DFT results

Formula, System, Method, Remark, log10 of the reaction rate per free site in s⁻¹ from the gas phase at 1 Torr and 25 °C, log10 of the reaction rate per free site in s⁻¹ from the gas phase at 1 Torr and 250 °C, log10 of the reaction rate per free site in s⁻¹ from the gas phase at 1 Torr and 600 °C, log10 of the rate constant in s⁻¹ for reaction from the adsorbed state at 25 °C, log10 of the rate constant in s⁻¹ for reaction from the adsorbed state at 250 °C, log10 of the rate constant in s⁻¹ for reaction from the adsorbed state at 600 °C
α-cristobalite SiO₂(101) at 4.9 NH₂/nm², "etch step (*O)2SiF2 + H2O(g) → (*O)SiF2(OH) + *OH (H2O breaking the Si-O back bond; once the site has reacted with 1 HF), 1.63 nm² cell", transition-state theory on HSE06-D3(BJ)//r2SCAN+rVV10 with a ωB97M-V cluster correction, "r2SCAN+rVV10 missed its lab check on barriers; the surface is metastable, as it has a lower form", -14.7, -7.8, -4.0, -11.3, -1.8, 3.3